Calculated properties

Pb_Sn in Ba5Ga5Sn (P-6m2, no. 187) (1 of 4 replaced) was studied in DFT-HSE06 (remark: doubtful), where its density of states within about 0.4 eV of the Fermi level equals 0.268 states/eV per atom.

Within DFT-HSE06, V_Ta^{×} in TaW4 (I4/m, no. 87) (periodic cell with 25 atoms) is found to have a density of states within about 0.4 eV of the Fermi level of 0.434 states/eV per atom.

Within AM05, Hf3Ge2 (P4/mbm, no. 127) is found to have a density of states within about 0.4 eV of the Fermi level of 0.668 states/eV per atom.

Mn_Mg in MgZr6Al (P4/mmm, no. 123) (1 of 4 replaced) was studied in DFT-HSE06, where its density of states within about 0.4 eV of the Fermi level equals 0.726 states/eV per atom, its spin polarisation near the Fermi level equals 2.81 % and its largest spin moment on one atom equals 4.522 μB.

Within rVV10, I_Te (site 2 of 3) in ordered PtS0.5Se0.75Te0.75 (Pm, no. 6) (doped with 16.7% iodine) is found to have a density of states within about 0.4 eV of the Fermi level of 0.366 states/eV per atom.

TiCu3Al2 (P63/mmc, no. 194) was studied in DFT-r2SCAN, where its density of states within about 0.4 eV of the Fermi level equals 0.440 states/eV per atom.

Sr_Ba (site 1 of 2) in NaBa3Ru2O9 (P-3m1, no. 164) (1 of 6 replaced) was studied in vdW-DF, where its density of states within about 0.4 eV of the Fermi level equals 0.648 states/eV per atom.

Ca2Zn7Ga (P-4m2, no. 115) was studied in DFT-r2SCAN, where its density of states within about 0.4 eV of the Fermi level equals 0.406 states/eV per atom.

Nb_Ta (next to 5 As, 3 P and 3 Ta) in Ta3MoAs4P4 (Cm, no. 8) (1 of 9 replaced) was studied in DFT-PBEsol, where its density of states within about 0.4 eV of the Fermi level equals 0.323 states/eV per atom.

Within DFT-PBEsol, Hf3GeN2 (P63/mmc, no. 194) is found to have a density of states within about 0.4 eV of the Fermi level of 0.308 states/eV per atom, a shear modulus (Hill average) of 111.0 GPa, a Young's modulus (Hill average) of 282.9 GPa, an elastic constant C11 of 341.4 GPa, an elastic constant C12 of 127.0 GPa and an elastic constant C13 of 155.2 GPa.

Sr2Au4InSn3 (C222, no. 21) was studied in DFT-HSE06, where its density of states within about 0.4 eV of the Fermi level equals 0.353 states/eV per atom.

Au_Cu in Zr4CuAs (P4/mcc, no. 124) (1 of 4 replaced) was studied in DFT-PBEsol, where its density of states within about 0.4 eV of the Fermi level equals 0.863 states/eV per atom.

Within OFR2, V_Mg^{×} (next to 10 Mg and 2 Nb) in Mg14NbBi (P-6m2, no. 187) (periodic cell with 48 atoms) is found to have a density of states within about 0.4 eV of the Fermi level of 0.502 states/eV per atom.

Within v2-sregTM, Ga_Co (site 2 of 2) in α-dicobalt silicide (1 of 16 replaced) is found to have a density of states within about 0.4 eV of the Fermi level of 0.698 states/eV per atom, a spin polarisation near the Fermi level of -13.04 %, a net spin moment of the cell of 7.215 μB and a largest spin moment on one atom of 0.798 μB.

Ru_Mo^{×} (site 2 of 2) in NbMo2RuN4 (P3m1, no. 156) (periodic cell with 32 atoms) was studied in optB88-vdW, where its density of states within about 0.4 eV of the Fermi level equals 0.537 states/eV per atom.

Within DFT-PBEsol, Li substituting for Ag in Au3Ag (Cmmm) (1 in 8) is found to have a density of states within about 0.4 eV of the Fermi level of 0.274 states/eV per atom.

Within r2SCAN+SOC, Te substituting for Se in PtBi2Se (R-3m) (1 in 7) is found to have a density of states within about 0.4 eV of the Fermi level of 0.498 states/eV per atom.

Within DFT-PBEsol, Vac_N^{×} (site 1 of 4) in V3W3N4 (P4mm, no. 99) (periodic cell with 40 atoms) is found to have a density of states within about 0.4 eV of the Fermi level of 0.507 states/eV per atom.

Ru3Ir2 (P-6m2, no. 187) was studied in r2SCAN+D3(BJ)+SOC, where its density of states within about 0.4 eV of the Fermi level equals 0.859 states/eV per atom.

Within r2SCAN+rVV10, Si substituting for As (next to 6 Nb) in TaNbCAs (P-6m2) (1 in 8) is found to have a density of states within about 0.4 eV of the Fermi level of 0.309 states/eV per atom.

Within DFT-HSE06, V_Zn^{×} in SrAu2ZnSn (I-4m2, no. 119) (periodic cell with 25 atoms) is found to have a density of states within about 0.4 eV of the Fermi level of 0.404 states/eV per atom.

Nb_Mo (next to 2 Mo and 6 Ta) in Ta5Mo3 (Pmm2, no. 25) (1 of 12 replaced) was studied in r2SCAN+SOC, where its density of states within about 0.4 eV of the Fermi level equals 0.920 states/eV per atom.

Within DFT-HSE06, Ni_Al in TiMo2Al (F-43m, no. 216) (1 of 16 replaced) is found to have a density of states within about 0.4 eV of the Fermi level of 0.638 states/eV per atom.

Within DFT-r2SCAN, Ta_Nb in TiNbAl2 (P4/mmm, no. 123) (1 of 8 replaced) is found to have a density of states within about 0.4 eV of the Fermi level of 0.561 states/eV per atom.

Within HISS, Y2Pt3ZnGa4 (C222, no. 21) is found to have a density of states within about 0.4 eV of the Fermi level of 0.395 states/eV per atom.

niobium monosulfide (P-6m2, no. 187) was studied in r2SCAN+SOC, where its density of states within about 0.4 eV of the Fermi level equals 0.584 states/eV per atom.

Within DFT-PBEsol, V_Y^{×} in ordered YZn2Ga0.5Al1.5 (P-4m2, no. 115) (periodic cell with 30 atoms) is found to have a density of states within about 0.4 eV of the Fermi level of 0.325 states/eV per atom.

Within DFT-HSE06, SrNi3Al2 (P6/mmm, no. 191) is found to have a density of states within about 0.4 eV of the Fermi level of 0.280 states/eV per atom.

Na_i^{×} in NaRuBi2O6 (R3, no. 146) (periodic cell with 30 atoms) was studied in rev-vdW-DF2, where its density of states within about 0.4 eV of the Fermi level equals 0.490 states/eV per atom.

Within TM, BaNi2Si (P63/mmc, no. 194) is found to have a density of states within about 0.4 eV of the Fermi level of 0.711 states/eV per atom.

Within DFT-PBEsol, In_Ni^{×} (site 1 of 2) in Ni6InSn (P-6m2, no. 187) (periodic cell with 24 atoms) is found to have a density of states within about 0.4 eV of the Fermi level of 0.747 states/eV per atom.

Ca2RhIn3 (R-3m) was studied in r2SCAN+SOC, where its density of states within about 0.4 eV of the Fermi level equals 0.488 states/eV per atom.